First-principles data

According to PBEsol on HSE06 geometries, Zn on a lattice site (Zn_Si) in diamond cubic silicon [Fd-3m] (charge -1, spin 1/2, about Cs symmetry, nucleus: Si with 4 Si at 2.35 to 2.36 Å, 3.8 Å from the atom with the most spin) has a net spin on the atom (in its Voronoi cell) of 0.026 electrons.